DFT results

| Compound | System | Functional | Energy relative to the unstrained structure [meV per atom] | avg. in-plane stress (+ = tension) [GPa] |
|---|---|---|---|---|
| diamond (C) | +1.5% (110) biaxial strain | DFT (r2SCAN) | 9.721 | 17.86 |